Compound, Case, Method, Remark, "log₁₀ of the net reaction rate per surface site (s⁻¹) at 150 °C, side reactions ignored", "log₁₀ of the net reaction rate per surface site (s⁻¹) at 250 °C, side reactions ignored", "log₁₀ of the net reaction rate per surface site (s⁻¹) at 350 °C, side reactions ignored", "log₁₀ of the net reaction rate per surface site (s⁻¹) at 450 °C, side reactions ignored"
"dried a-SiO2 with strained, exposed Si sites and 1.4 free OH/nm²", "reaction SiCl4 → SiCl3* + Cl* (opening one of the surface's Si-O bonds), 1.45 nm² slab cell, gas phase at 10 Pa", transition-state theory on HSE06-D3(BJ)//r²SCAN+rVV10, "r2SCAN+rVV10 missed its lab check on sticking probabilities; one patch of a glass that a learned potential made; the product can fall back, so it assumes a further step that takes 1 s; the slab has a lower form", -1.4, -1.1, -1.6, -2.9